PET-OMat-S (machine-learned potential) predicts that Mg2HgZnTe4 in R3m has a bulk modulus of 35 GPa.
PBEsol gives MgSc2SiN4 in I-42m a bulk modulus of 156 GPa.
r2SCAN predicts that YRhH6 in R-3m has a bulk modulus of 82 GPa.
PBEsol gives ZrTl6 in Fm-3m (keeping the ZrIn6 lattice) a bulk modulus of 84 GPa.
PET-OMat-S (machine-learned potential) gives K2GaH5 in P4/mmm a bulk modulus of 19 GPa.
MACE-MPA-0 (machine-learned potential) predicts that Co7Fe in Imm2 has a bulk modulus of 177 GPa.
rigid-ion Morse (force field) gives Zn2NiO3 in P-3m1 a bulk modulus of 192 GPa.
r2SCAN predicts that Zr2Pd2InP in I-42d has a bulk modulus of 133 GPa.
PET-OMat-S (machine-learned potential) predicts that La3Ga in P4/mmm has a bulk modulus of 35 GPa.
MACE-MPA-0 (machine-learned potential) predicts that Fe2Au6Ag in C2/m has a bulk modulus of 125 GPa.
PET-OMat-S (machine-learned potential) gives In2Ga3Al3Sb8 in P3m1 a bulk modulus of 43 GPa.
PET-OMat-S (machine-learned potential) gives TiNi6Si in P4/mmm a bulk modulus of 204 GPa.
MACE-MPA-0 (machine-learned potential) gives TaNbMo2 in Pmmm a bulk modulus of 250 GPa.
PBEsol gives Co2IrNi3Ga2 in P-4m2 a bulk modulus of 220 GPa.
PET-OMat-S (machine-learned potential) predicts that Cr2AgN in Pmmn (remark: not the ground state) has a bulk modulus of 101 GPa.
LDA gives Sn3CdS4 in Pm-3m (keeping the Sn3ZnS4 lattice) a bulk modulus of 81 GPa.
MACE-MPA-0 (machine-learned potential) gives BaLa2PbO6 in R-3 a bulk modulus of 81 GPa.
r2SCAN predicts that CaYPt2Ga in Imm2 has a bulk modulus of 104 GPa.
WC predicts that B1 KCl has a bulk modulus of 17 GPa. When it is measured, the bulk modulus is 17.35 GPa (295 K).
PET-OMat-S (machine-learned potential) predicts that La4Au3Cu in Pmm2 has a bulk modulus of 58 GPa.
PBEsol predicts that Ti4PdCu in P4/mmm has a bulk modulus of 147 GPa.
MACE-MPA-0 (machine-learned potential) gives NbMnRuGa in F-43m a bulk modulus of 214 GPa.
HSE06 predicts that LuOF in R-3m has a bulk modulus of 151 GPa.
PET-OMat-S (machine-learned potential) predicts that CoPd3 in P4/nmm (on the lattice of CoNi3) has a bulk modulus of 649 GPa.